1. AgMn3Cr8S16 [R3m]: DFT-r2SCAN atomic volume 18.6 Å³/atom
2. triclinic C9H11CuNO3 [P-1]: r2SCAN+rVV10 zz component of the N electric-field-gradient tensor in its principal axis system -5.41 ×10²¹ V/m², ηQ(N) 0.05, modulus of the nitrogen nuclear quadrupole coupling e²Qq/h 2.68 MHz, highest N NQR frequency 2.04 MHz, zz component of the Cu electric-field-gradient tensor in its principal axis system -6.96 ×10²¹ V/m², ηQ(Cu) 0.32
3. Er2(SeO3)3 [P-1]: DFT-HSE06 (remark: 4f levels left out) calculated Eg (direct) 5.51 eV
4. Er-211 (Er-211): r2SCAN+U mean atomic spin moment of copper including its induced spin density 1 μ_B